Calculated properties

B3LYP-D4/C-PCM run on the transition state in the aqueous cleavage of the Ga-O bond of Ga(OH)2(H2O)-OSn(OH)3 (a cluster model of an oxide of In, Ga, Zn or Sn, such as IGZO or ITO) by acid hydrolysis with H3O⁺, 3 further explicit waters, etchant at 1 mol/L, hydrolysis; at this point: Ga-O breaks finished: Ga–O distance to the leaving group = 2.741 Å, absolute value of the imaginary frequency = 55 cm-1
B3LYP-D4/C-PCM run on intermediate state in Ga-O bond cleavage by HCl(aq) in Ga2O3 modeled as the cluster Ga(OH)F(H2O)-OGa(OH)2(H2O), 3 further explicit waters, etchant at 1 mol/L, its parts already together, a path on which the metal first binds the new group; at this point: with the bond whole and a new group other than water on the metal finished: Ga–O distance to the leaving group = 1.885 Å, d(Ga–Cl) of the new bond = 2.199 Å, angle θ between the newly formed bond and the bond to the leaving group (LG) = 109 °